With r²SCAN+D3(BJ)-ATM, we obtain for Sc substituting for Zr in CaZrP2 (R-3m) (1 in 7) a substitution energy of 0.33 eV.